Calculated properties

| compound | symmetry | system | method | volume [Å³/atom] |
|---|---|---|---|---|
| rhombohedral Pt3S4 | R-3m | under 1 GPa pressure | DFT-PBEsol | 17.0 |
| monoclinic Ag2YGaGeO6 | C2 | under 1.5 GPa pressure | CHGNet 0.3.0 (machine-learned potential) | 14.5 |